First-principles data

[HSE06 hybrid DFT] CdZnO2 (010) (Pna21), 6.9-Å-thick slab: ionization energy = 6.6 eV
[HSE06 hybrid DFT] AgIn2Te3I (Cm), (010) surface, 4.4 Å film: ionization energy = 5.4 eV
[rSCAN] SnGeBi2Se5 (010) (Cm), 8.7-Å-thick slab: ionization energy = 4.9 eV
[PBEsol+D3(BJ)] CuBSSe (010) (Cc), 10.8-Å-thick slab: ionization energy = 5.3 eV